When TlHgGaF₆ (P312) is calculated with DFT (PBEsol), the VRH shear modulus G is 9.35 GPa, the VRH-averaged elastic modulus E is 25.65 GPa, the single-crystal elastic constant C11 is 68.32 GPa and the single-crystal elastic constant C12 is 52.09 GPa. When Mg₃WRh₄ (I4/mmm) is calculated with MACE-MPA-0 (machine-learned potential), the VRH shear modulus G is 63.88 GPa, the VRH-averaged elastic modulus E is 167.1 GPa, the single-crystal elastic constant C11 is 261.9 GPa, the single-crystal elastic constant C12 is 71.81 GPa, the single-crystal elastic constant C13 is 110.4 GPa and the single-crystal elastic constant C33 is 197.9 GPa. When La₂Pd₂Ge (P4/mbm) is calculated with MACE-MPA-0 (machine-learned potential), the VRH shear modulus G is 25.08 GPa, the VRH-averaged elastic modulus E is 67.18 GPa, the single-crystal elastic constant C11 is 91.52 GPa, the single-crystal elastic constant C12 is 58.83 GPa, the single-crystal elastic constant C13 is 57.74 GPa and the single-crystal elastic constant C33 is 95.28 GPa. When MgAl₂SnAs₄ (I4̄2m) is calculated with HSE06 hybrid DFT, the VRH shear modulus G is 33.59 GPa, the VRH-averaged elastic modulus E is 85.95 GPa, the single-crystal elastic constant C11 is 94.16 GPa, the single-crystal elastic constant C12 is 50.22 GPa, the single-crystal elastic constant C13 is 49.79 GPa and the single-crystal elastic constant C33 is 96.03 GPa. We ran MACE-MPA-0 (machine-learned potential) on Ga8N3P3Sb2 (Cm) and found that its VRH shear modulus G is 24.78 GPa, its VRH-averaged elastic modulus E is 62.08 GPa and its Poisson's ratio (Hill) is 0.253. We ran PET-OMAD-S (machine-learned potential) on Y2IrSi2 (C2/m) and found that its VRH shear modulus G is 66.09 GPa, its VRH-averaged elastic modulus E is 164.8 GPa, its Poisson's ratio (Hill) is 0.247, its polycrystalline longitudinal elastic wave velocity v_l is 5.149 km/s, its transverse acoustic velocity v_T in polycrystalline form is 2.986 km/s and its θ_D from elastic constants is 369.1 K. We ran PET-OMat-S (machine-learned potential) on Mn₂Fe₂Pt₄Ni₅ (Cm) and found that its VRH shear modulus G is 75.09 GPa, its VRH-averaged elastic modulus E is 196.7 GPa, its highest phonon frequency at q = 0 for the cell used in the calculation is 261.9 cm⁻¹, its mixing energy relative to Fe₄Pt₄Ni₅ and Mn₄Pt₄Ni₅ in the I4/m structure is -2.801 meV per atom, its Poisson's ratio (Hill) is 0.310 and its polycrystalline longitudinal elastic wave velocity v_l is 4.631 km/s. When PbHgSn₂Se₄ (Cccm) is calculated with PET-OMAD-S (machine-learned potential), the VRH shear modulus G is 16.69 GPa, the VRH-averaged elastic modulus E is 45.62 GPa, the highest phonon frequency at q = 0 for the cell used in the calculation is 148.0 cm⁻¹, the Poisson's ratio (Hill) is 0.367, the polycrystalline longitudinal elastic wave velocity v_l is 3.207 km/s and the transverse acoustic velocity v_T in polycrystalline form is 1.472 km/s. We ran PET-OMat-S (machine-learned potential) on MnFeAs (F4̄3m) and found that its VRH shear modulus G is 64.05 GPa, its VRH-averaged elastic modulus E is 171.3 GPa, its single-crystal elastic constant C11 is 250.7 GPa, its single-crystal elastic constant C12 is 137.3 GPa, its single-crystal elastic constant C44 is 69.51 GPa and its Poisson's ratio (Hill) is 0.337. When Hf₆C₃O₂ (C2/m) is calculated with MACE-MPA-0 (machine-learned potential), the VRH shear modulus G is 108.4 GPa, the VRH-averaged elastic modulus E is 276.6 GPa, the highest phonon frequency at q = 0 for the cell used in the calculation is 505.2 cm⁻¹, the Poisson's ratio (Hill) is 0.276, the polycrystalline longitudinal elastic wave velocity v_l is 5.184 km/s and the transverse acoustic velocity v_T in polycrystalline form is 2.884 km/s. When SnPb₆GeSe₈ (Cm) is calculated with rVV10, the VRH shear modulus G is 13.36 GPa, the VRH-averaged elastic modulus E is 34.35 GPa, the highest phonon frequency at q = 0 for the cell used in the calculation is 196.5 cm⁻¹, the mixing energy relative to Pb₃GeSe₄ and SnPb₃Se₄ in the C2/m structure is 0.232 meV per atom and the Poisson's ratio (Hill) is 0.286. When Sc₂TiVO₆ (R3) is calculated with PET-OMat-S+D3(BJ) (machine-learned potential) (remark: not the ground state), the VRH shear modulus G is 78.44 GPa, the VRH-averaged elastic modulus E is 204.6 GPa, the single-crystal elastic constant C11 is 292.9 GPa, the single-crystal elastic constant C12 is 154.2 GPa, the single-crystal elastic constant C13 is 112.2 GPa and the single-crystal elastic constant C33 is 242.8 GPa. We ran PET-OMat-S (machine-learned potential) on YNpSb2 (P4/mmm) and found that its VRH shear modulus G is 28.90 GPa, its VRH-averaged elastic modulus E is 74.02 GPa, its mixing energy relative to NpSb and YSb in the Fm3̄m structure is 5.654 meV per atom and its Poisson's ratio (Hill) is 0.281. When Nb₂VNi (Ama2) is calculated with SevenNet-0 (machine-learned potential), the VRH shear modulus G is 46.93 GPa, the VRH-averaged elastic modulus E is 130.2 GPa, the highest phonon frequency at q = 0 for the cell used in the calculation is 218.0 cm⁻¹, the mixing energy relative to V₃Ni and Nb₃Ni in the Pm3̄n structure is 45.77 meV per atom, the Poisson's ratio (Hill) is 0.387 and the polycrystalline longitudinal elastic wave velocity v_l is 5.643 km/s. When Ge₅Si (P2₁/m) is calculated with DFT (PBEsol), the VRH shear modulus G is 51.93 GPa, the VRH-averaged elastic modulus E is 125.8 GPa, the Poisson's ratio (Hill) is 0.211, the empirical Vickers hardness estimate is 7.842 GPa and the polycrystalline longitudinal elastic wave velocity v_l is 5.403 km/s. When Hf₂ZrSn₂S₁₀ (Cm) is calculated with SevenNet-0+D3(BJ) (machine-learned potential), the VRH shear modulus G is 20.24 GPa, the VRH-averaged elastic modulus E is 51.40 GPa and the Poisson's ratio (Hill) is 0.270. We ran PET-OMAD-S (machine-learned potential) on GaB₄AsP₃Sb (P1) and found that its VRH shear modulus G is 91.25 GPa, its VRH-averaged elastic modulus E is 220.7 GPa, its highest phonon frequency at q = 0 for the cell used in the calculation is 734.3 cm⁻¹, its mixing energy relative to GaB₄P₄Sb and GaB₄As₄Sb in the I4̄ structure is 1.028 meV per atom, its Poisson's ratio (Hill) is 0.209 and its empirical Vickers hardness estimate is 13.78 GPa. We ran Stillinger-Weber (force field) on Hg3ZnTe4 (I-42m) and found that its VRH shear modulus G is 15.68 GPa, its VRH-averaged elastic modulus E is 42.12 GPa, its single-crystal elastic constant C11 is 60.61 GPa, its single-crystal elastic constant C12 is 36.58 GPa, its single-crystal elastic constant C13 is 36.77 GPa and its single-crystal elastic constant C33 is 60.60 GPa. We ran PET-OMAD-S (machine-learned potential) on Pd₄AgAu₃Zn₂ (Amm2) and found that its VRH shear modulus G is 46.58 GPa, its VRH-averaged elastic modulus E is 127.4 GPa, its highest phonon frequency at q = 0 for the cell used in the calculation is 223.1 cm⁻¹, its mixing energy relative to Pd₂Au₂Zn and Pd₂Ag₂Zn in the I4/mmm structure is -8.624 meV per atom, its Poisson's ratio (Hill) is 0.368 and its polycrystalline longitudinal elastic wave velocity v_l is 4.014 km/s. We ran PET-MAD-S 1.6+D3(BJ) (machine-learned potential) on Al₄InAs₂Sb₃ (Cm) and found that its VRH shear modulus G is 28.95 GPa, its VRH-averaged elastic modulus E is 74.07 GPa, its highest phonon frequency at q = 0 for the cell used in the calculation is 353.1 cm⁻¹, its mixing energy relative to In₅As₂Sb₃ and Al₅As₂Sb₃ in the Cm structure is 6.838 meV per atom, its Poisson's ratio (Hill) is 0.279 and its empirical Vickers hardness estimate is 4.372 GPa. We ran N12 on ZrAuGa (F4̄3m) and found that its VRH shear modulus G is 49.04 GPa, its VRH-averaged elastic modulus E is 130.1 GPa, its single-crystal elastic constant C11 is 172.8 GPa, its single-crystal elastic constant C12 is 101.2 GPa, its single-crystal elastic constant C44 is 60.56 GPa and its Poisson's ratio (Hill) is 0.327. We ran PET-OMat-S (machine-learned potential) on Zr4SnSiGe2 (Cm) and found that its VRH shear modulus G is 59.06 GPa, its VRH-averaged elastic modulus E is 151.4 GPa, its highest phonon frequency at q = 0 for the cell used in the calculation is 321.7 cm⁻¹, its mixing energy relative to Zr₂SiGe and Zr₂SnGe in the Pmc21 structure is 9.401 meV per atom, its Poisson's ratio (Hill) is 0.282 and its polycrystalline longitudinal elastic wave velocity v_l is 5.309 km/s. We ran PET-OMAD-S (machine-learned potential) on Cd2Ga8Sb8TeS (Pm) and found that its VRH shear modulus G is 23.59 GPa, its VRH-averaged elastic modulus E is 60.70 GPa, its highest phonon frequency at q = 0 for the cell used in the calculation is 304.9 cm⁻¹, its mixing energy relative to CdGa₄Sb₄S and CdGa₄Sb₄Te in the R3m structure is -0.721 meV per atom, its Poisson's ratio (Hill) is 0.286 and its polycrystalline longitudinal elastic wave velocity v_l is 3.767 km/s. When GaIn₅P₃Sb₃ (Pmm2) is calculated with DFT (PBEsol), the VRH shear modulus G is 27.22 GPa, the VRH-averaged elastic modulus E is 69.93 GPa, the highest phonon frequency at q = 0 for the cell used in the calculation is 319.5 cm⁻¹, the Poisson's ratio (Hill) is 0.285, the empirical Vickers hardness estimate is 4.110 GPa and the polycrystalline longitudinal elastic wave velocity v_l is 4.130 km/s. We ran SevenNet-l3i5 (machine-learned potential) on Co₁₁Pd₃ (P3m1) and found that its VRH shear modulus G is 66.53 GPa, its VRH-averaged elastic modulus E is 180.4 GPa, its single-crystal elastic constant C11 is 294.9 GPa, its single-crystal elastic constant C12 is 177.3 GPa, its single-crystal elastic constant C13 is 144.7 GPa and its single-crystal elastic constant C33 is 357.7 GPa. We ran PET-MAD-S 1.6 (machine-learned potential) on Sn₂Ge₁₁Si₃ (Pm) and found that its VRH shear modulus G is 35.26 GPa, its VRH-averaged elastic modulus E is 88.99 GPa, its Poisson's ratio (Hill) is 0.262 and its empirical Vickers hardness estimate is 5.324 GPa. We ran PET-OMAD-S (machine-learned potential) on CdHg₂Zn₂Se₅ (Imm2) and found that its VRH shear modulus G is 18.71 GPa, its VRH-averaged elastic modulus E is 50.42 GPa, its Poisson's ratio (Hill) is 0.347, its polycrystalline longitudinal elastic wave velocity v_l is 3.468 km/s, its transverse acoustic velocity v_T in polycrystalline form is 1.677 km/s and its θ_D from elastic constants is 189.6 K. We ran DFT (PBEsol) on RbLi2AcBi2 (C2/m) and found that its VRH shear modulus G is 17.67 GPa, its VRH-averaged elastic modulus E is 42.00 GPa, its Poisson's ratio (Hill) is 0.189, its polycrystalline longitudinal elastic wave velocity v_l is 2.701 km/s, its transverse acoustic velocity v_T in polycrystalline form is 1.673 km/s and its θ_D from elastic constants is 171.9 K. We ran PET-OMat-S (machine-learned potential) on Nb₆SnGeC₂ (Amm2) and found that its VRH shear modulus G is 76.90 GPa, its VRH-averaged elastic modulus E is 201.8 GPa, its highest phonon frequency at q = 0 for the cell used in the calculation is 625.6 cm⁻¹, its mixing energy relative to Nb₃SnC and Nb₃GeC in the Cmcm structure is 8.301 meV per atom, its Poisson's ratio (Hill) is 0.312 and its polycrystalline longitudinal elastic wave velocity v_l is 5.877 km/s. When Mg₂VBr₆ (C2/m) is calculated with PET-OMat-S+D3(BJ) (machine-learned potential), the VRH shear modulus G is 12.36 GPa, the VRH-averaged elastic modulus E is 31.53 GPa and the Poisson's ratio (Hill) is 0.276. We ran MACE-MPA-0 (machine-learned potential) on Zr₄CuGa (P4/mcc) and found that its VRH shear modulus G is 26.32 GPa, its VRH-averaged elastic modulus E is 72.19 GPa, its single-crystal elastic constant C11 is 124.0 GPa, its single-crystal elastic constant C12 is 95.10 GPa, its single-crystal elastic constant C13 is 71.46 GPa and its single-crystal elastic constant C33 is 121.9 GPa. When Sr₂MgZnBi₄ (I4̄m2) is calculated with SevenNet-0 (machine-learned potential), the VRH shear modulus G is 9.89 GPa, the VRH-averaged elastic modulus E is 26.28 GPa, the single-crystal elastic constant C11 is 50.74 GPa, the single-crystal elastic constant C12 is 30.71 GPa, the single-crystal elastic constant C13 is 18.29 GPa and the single-crystal elastic constant C33 is 22.96 GPa.